Crystal; Case; Method; Remark; Minimum N–Ga bond length [Å]; Maximum N–Ga bond length [Å]; N–Pt bond length to the adsorbate [Å]
bare GaN(101̄0) surface; "surface N atom (bonded to 3 Ga, and to Pt of the adsorbate; level with the adsorbate-free surface's top heavy atom) beside intact adsorbed Pt(MeCp)Me3, θ = 1.01 nm⁻²"; r2SCAN+rVV10; "partly dissociated, with a bond stretched by over 18%; at best metastable, as a reacted form is lower"; 1.84; 1.94; 2.39